Simulation summary

crystal & symmetry & method & mean plasma frequency [eV] \\
\hline
DyCoGa & Pnma & r²SCAN, from the Fermi surface & 2.35 \\
NdNi2Al5 & No. 71 & r²SCAN, from the Fermi surface & 4.97 \\
PrNi$_2$Si$_2$ & I4/mmm & r²SCAN, from the Fermi surface & 4.83 \\
ThFe$_3$Al$_2$ & Cmmm & r²SCAN, from the Fermi surface & 4.14 \\
B2 CoAl & - & r²SCAN, from the Fermi surface & 4.28 \\
Zr$_2$W$_3$Si$_4$ & Pnma & r²SCAN, from the Fermi surface & 2.64 \\
SrCu$_2$Zn$_3$ & P6/mmm & r²SCAN, from the Fermi surface & 6.70 \\
MnIr$_3$Al$_4$ & Pmmm & r²SCAN, from the Fermi surface & 4.29 \\
NbWSi & Pnma & r²SCAN, from the Fermi surface & 4.01 \\
L10 NiPt & P4/mmm & r²SCAN, from the Fermi surface & 7.15 \\
YIrSi & Pnma & r²SCAN, from the Fermi surface & 2.65 \\
Co$_5$Al$_3$ & Cmmm & r²SCAN, from the Fermi surface & 4.67 \\